DFT results

Sc2Ti2O7 (C2/c), (110) surface by r²SCAN+U+rVV10 => surface energy σ 1.2 J/m2
Mg₆Ir (Cmcm), (111) slab by r2SCAN meta-GGA => surface energy σ 0.9 J/m2
Cu3MgV4O14 (P1), (1-12) surface by r²SCAN+U => surface energy σ 0.6 J/m2
Er₂GeSi₂ (Immm), (010) slab by r2SCAN meta-GGA => surface energy σ 0.9 J/m2
Y₃Rh₆Ga₅ (Pmmn), (011) slab by r2SCAN meta-GGA => surface energy σ 1.4 J/m2
Fe₆AlGe (P4/mmm), (113) slab by r2SCAN meta-GGA => surface energy σ 2.1 J/m2
Zn4OSe3 (P-43m), (110) surface by r2SCAN meta-GGA => surface energy σ 0.3 J/m2
Ca₂LaRuO₆ (Pc), (111̄) slab by r2SCAN meta-GGA (remark: may be polar) => surface energy σ 1.3 J/m2
YTa₂N₄ (Pnma), (201) slab by r2SCAN meta-GGA => surface energy σ 1.8 J/m2
PtSnTe (P2₁3), (201) slab by r2SCAN meta-GGA => surface energy σ 0.8 J/m2
Ag4(SO4)Te (P213), (111) surface by r2SCAN meta-GGA (remark: may be polar) => surface energy σ 0.5 J/m2
Ag₆Si₂O₇ (P2/c), (010) slab by r2SCAN meta-GGA => surface energy σ 0.4 J/m2